According to HSE06 on r2SCAN geometries, a Ga atom (bonded to 4 O; 3.57 Å from the defect) at interstitial H (charge -1; as H on metal; nearest metals Ga at 1.7 Å, In at 2.1 Å, Ga at 2.5 Å, Ga at 3.1 Å and Ga at 3.4 Å) in a-InGaO (In:Ga = 1:2) (remark: such values missed their lab check; a learned potential made the glass; usually not the lowest form at this charge) has a C_Q (e²qQ/h) of ⁷¹Ga of 21.3 MHz.
According to HISS + transition-state theory with r2SCAN prefactors, oxygen vacancy in amorphous In–Ga–O (In:Ga = 1:1) (180-atom supercell, sample 2) (remark: a learned potential made the glass; not checked against measurements; corrected for the glass's own relaxation) has a log10 diffusion coefficient (cm²/s) of the defect with charge +2 at T = 100 °C of -21.6, a log10 diffusion coefficient (cm²/s) of the defect with charge +2 at T = 200 °C of -16.9, a log10 diffusion coefficient (cm²/s) of the defect with charge +2 at T = 300 °C of -13.9 and a log10 diffusion coefficient (cm²/s) of the defect with charge +2 at T = 400 °C of -11.8.
According to PBEsol on HSE06 geometries, a Cd–Zn defect pair (Cd(Ga)–Zn(Ga)) in wurtzite GaN (charge -1, spin 1/2, about C1 symmetry, nucleus: Ga with 4 N at 1.92 to 1.95 Å, 3.54 Å from the atom with the most spin) (remark: the isotropic part lacks core polarization) has a gallium-69 contact hyperfine constant of -20.0 MHz and a Ga-69 dipolar hyperfine constant A_dip (A∥ = A_iso + 2A_dip) of 0.49 MHz.
According to B3LYP-D4/C-PCM, the second transition state in the aqueous cleavage of the Si-H bond of SiH2(NH2)-H (a cluster model of hydrogen-rich nitride or polysilazane) by HF (3 further explicit waters, etchant at 1 mol/L, associative path; at this point: Si-O forms) has a silicon–hydrogen separation along the bond to the leaving group of 1.512 Å, an imag. freq. (abs. value) of 43 1/cm, a Si···O distance for the bond being formed of 2.951 Å and an angle of the bond being formed to the leaving-group bond of 85 deg.
According to HSE06 (partly with r2SCAN force constants) + T-matrix and Boltzmann transport, an interstitial As atom in zinc-blende GaP (F-43m) (q = -1, defect density 1×10²⁰ cm⁻³, RTA at 300 K, without phonon-carrier scattering) (remark: the same calculation in r2SCAN missed its lab check on dopants that give free carriers; the defect's scattering is probably a little low; from a small supercell, whose images affect the defect strongly) has a frequency below which phonons contribute 50% of κL of 1.2 THz and a phonon MFP at 50% thermal conductivity accumulation of 290 nm.
At the HISS level, a missing oxygen atom near the interface of o-HfO2(100) on a-SiO2 (5.0 Å into the amorphous SiO2 from interface 1, total charge 0, reaction: Si-Si + H2O → Si-OH + H-Si) (remark: one path at one site in one model; may include a change elsewhere in the stack; the products have a lower arrangement; the start differs between HSE06 and r2SCAN; not checked against measurements) shows an energy of the final state relative to the initial state of -1.09 eV.
According to r2SCAN on HSE06 geometries, a Si–Zr defect pair (Si(Al)–Zr(Al)) in sapphire (Al2O3) (charge +1, spin 1/2, about C1 symmetry, nucleus: O with 1 Si at 1.69 Å, 2 Al at 1.90 to 2.17 Å and 1 Zr at 2.09 Å, 2.09 Å from the atom with the most spin) (remark: this charge is never the stable one; in a test radical the isotropic part was over 25% off the all-electron value) has an isotropic part of the ¹⁷O hyperfine tensor of -25.4 MHz and an anisotropic part b of the ¹⁷O hyperfine interaction (A∥ = a_iso + 2b) of -5.91 MHz.
At the r2SCAN on HSE06 geometries level, Tc incorporated on the Si sublattice in beta-Si3N4 (P63/m) (charge +2, spin 1/2, about Cs symmetry, nucleus: Tc with 4 N at 1.82 to 1.85 Å, part of the defect and with the most spin) shows a site spin magnetisation (Voronoi-cell integration) of 0.673 electrons.
According to DD-r2SCAN, a C–vacancy defect pair (C(Si)–v(O)) in alpha-quartz SiO2 (P3221) (overall spin moment 1 μB when the defect charge is +1, 0 μB when it is 0, metastable arrangement when it is 0) (remark: one charge is never the lowest (negative U)) has a mass-weighted atomic displacement between the relaxed +1 and 0 charge states of 11.25 amu^½ Å and a largest single-atom relaxation between charge states +1 and 0 of 1.15 Å.
At the RPBE + transition-state theory with r2SCAN vibrations level, interstitial Si in MoSi2 (I4/mmm) (remark: the same calculation in r2SCAN missed its lab check on diffusion in compounds) shows a log10 of the defect diffusivity in the basal plane in cm²/s at 300 °C of -5.4.
At the transition-state theory on r2SCAN+rVV10 level, a single Mn adatom at a triangular-microfacet step edge (B step) on the (111) face of Ir (remark: this method missed its lab check on barriers) shows a terrace site-to-site jump frequency per path at 25 °C of 1.9e+09 s⁻¹, a terrace site-to-site jump frequency per path at 100 °C of 8e+09 s⁻¹, a terrace site-to-site jump frequency per path at 250 °C of 4.1e+10 s⁻¹ and a terrace site-to-site jump frequency per path at 400 °C of 1e+11 s⁻¹.
According to rev-vdW-DF2//r2SCAN+rVV10, the reaction Ba* + 2 F* + 2 HI(g) → Ba vacancy + BaI2(g) + 2 HF(g) at a top Ba atom (originally bonded to 7 F) on BaF2(111) (surface unit cell of 1.48 nm²) (remark: r2SCAN+rVV10 missed its lab check on which materials etch) has an overall energy of reaction per atom etched of 5.08 eV.
According to HSE06 on r2SCAN geometries, an O atom (bonded to 1 Ga and 3 Zn; 3.04 Å from the defect) at an O vacancy holding two H (charge 0; as two H on metals; the missing O was bonded to 4 Zn; nearest metals Zn at 1.8 Å, Zn at 2.1 Å, Zn at 2.4 Å, Zn at 2.8 Å and Ga at 3.4 Å) in non-crystalline In–Ga–Zn oxide with [In]:[Ga]:[Zn] = 1:3:6 (remark: such values missed their lab check; a learned potential made the glass) has a ¹⁷O quadrupole coupling constant (C_Q) of 4.15 MHz.
According to TASK, an O vacancy near the Al2O3/As-terminated In0.5Ga0.5As(001) interface (5.2 Å into amorphous Al2O3 from interface 1, the upper As-terminated In0.5Ga0.5As(001) face against Al2O3) (remark: one site in one model; a lower structure may be missing; the same calculation in HSE06 missed its lab check) has a thermodynamic charge transition level ε(+2/0) referenced to the In0.5Ga0.5As valence band maximum of 0.80 eV.
At the ωB97X-D3(BJ) level, the reactant complex of the gas-phase oxidative addition Ru(PF3)4 + HCl → RuHCl(PF3)4 (singlet) shows a S − S(separated reactants) at 298 K and 1 bar of -133.9 J/(mol K) and a sum of Hirshfeld charges on the atoms of the first reactant of -0.20 e.
At the optB88-vdW//rev-vdW-DF2 level, the reaction ScCp3* + H* → ScCp2* + CpH* on Al/Sc-terminated Al3Sc(111) precovered with 6.9 H per nm² (2.03 nm² surface supercell) (remark: the same calculation in rev-vdW-DF2 missed its lab check on clean surfaces' barriers; the surface itself rearranges; the search may have missed a lower arrangement of the layer; a lower path, on which other bonds change too, may exist; only an estimate, as no saddle converged) shows an E_act vs. separately adsorbed reactants of 2.04 eV.
At the PBEsol ΔSCF on r2SCAN+rVV10 geometries level, a C atom (in C2H6In; bonded to 3 H and In; C-In 2.17 Å) of the adsorbed product of the step InMe3 → InMe2* + Me* on clean InP(110) surface (areal coverage of 0.68 per square nanometer) (remark: not checked against measurements; the product may have lower forms) shows an EB(C 1s) − EB(C 1s, C bonded to 3 H and In in gas-phase InMe3) of -0.67 eV.
At the ωB97M-V/SMD//B3LYP-D4 level, the aqueous oxidation of the SiH(OH)-Si back bond at an edge site of an H-capped Si10 cluster modelling silicon (100), by H2O2 with HF (1 mol dm⁻³ preassociated etchant, 3 further water molecules treated explicitly, oxidation in more than one elementary step) (remark: this method missed its lab check) shows an E_elec(RC) rel. to isolated reactants of -43.0 kJ/mol, an electronic energy of TS1 (Si–O bond formation and 5 H transfers) relative to the separated reactants of 7.2 kJ/mol, a relative electronic energy of the adduct intermediate (separated reactants set to zero) of -18.5 kJ/mol, an electronic energy of the second transition state relative to the separated reactants (Si-O forms, Si-Si breaks, O-O breaks and 3 H transfers) of 27.0 kJ/mol and an electronic energy ΔE of the product complex referenced to the free reactants of -544.9 kJ/mol.
According to HISS, a near-interface Ge dangling bond with two O and one Ge back-bonds at GeO2 on Ge(001) (model 2) (1.1 Å into the amorphous GeO2 from interface 1, total charge 0, reaction: Ge• + HCl → Ge-Cl + H) (remark: one path at one site in one model; may include a change elsewhere in the stack; not checked against measurements) has a ΔE(∞), reactants and products each at infinite separation of 1.09 eV.
According to HISS, an Al–vacancy defect pair (Al(Ga)–v(Ga)) in InGaZnO4 (P2/m) (ordered-cation model, N↑ − N↓ equivalent to 1 μB at q = -2 and 0 μB at q = -3, q = -3 not in its lowest-energy configuration but a metastable one) (remark: the carrier changes its orbital on the way; such barriers missed their lab check, and real ones can be far lower) has a classical e⁻ capture barrier (CCD curve crossing, q_initial = -2) of 0.01 eV, a Marcus barrier for electron capture in charge state -2 of 0.02 eV and a Marcus barrier height for hole trapping at the defect with charge -3 of 0.12 eV.
According to PBEsol on HSE06 geometries, a Mg–P defect pair (Mg(Si)–P(C)) in 4H-SiC (P63mc) (4H polytype, charge +1, spin 1, on the quasi-cubic site of C and the quasi-cubic site of Si, about Cs symmetry, nucleus: Si with 4 C at 1.86 to 1.92 Å, 1.89 Å from the atom with the most spin, mean of 2 alike) (remark: the isotropic part lacks core polarization) has a Si-29 contact hyperfine constant of 7.91 MHz and a b(²⁹Si) (A∥ = a + 2b) of -0.51 MHz.
At the LAK ΔSCF on r2SCAN geometries level, an In atom (neighbours O at 2.08, 2.21, 2.24 and 2.27 Å; H at 1.79 Å; nearest metal In at 3.31 Å; 1.79 Å from the defect) at an O vacancy holding one H (charge +1; as H on metal; the missing O was bonded to 3 In and 1 Zn; nearest metals In at 2.0 Å, Zn at 2.3 Å, In at 2.4 Å, In at 2.5 Å and Zn at 2.8 Å) in non-crystalline In–Ga–Zn oxide with [In]:[Ga]:[Zn] = 2:1:3 (remark: not checked against measurements; a learned potential made the glass; without the cell's charged background, about 0.2 eV higher per unit of positive charge) shows an In 3d core-level binding energy shift relative to the In average in the defect-free film of 0.39 eV.
According to HSE06 on r2SCAN geometries, a Ga atom (bonded to 4 O; 3.74 Å from the defect) at an O vacancy (charge +2; the missing O was bonded to 3 In; nearest metals In at 1.8 Å, In at 2.1 Å, In at 2.5 Å, In at 3.3 Å and Ga at 3.3 Å) in a-InGaO (In:Ga = 2:1) (remark: such values missed their lab check; a learned potential made the glass; includes a lasting rearrangement of the glass) has a C_Q (e²qQ/h) of ⁷¹Ga of -7.9 MHz.
At the harmonic transition-state theory on rev-vdW-DF2 level, the reaction Al(N(CH3)2)(C2H5)* → Al(N(CH3)2)* + C2H5* on Al-terminated D023-ZrAl3(110) (remark: this method missed its lab check on barriers) shows a lg(k_fwd/s⁻¹) at 200 °C of 5.0, a lg(k_fwd/s⁻¹) at 300 °C of 6.4, a lg(k_fwd/s⁻¹) at 400 °C of 7.3 and a log10(k_rev/s⁻¹) at 300 °C, per site at unit coverages of 11.5.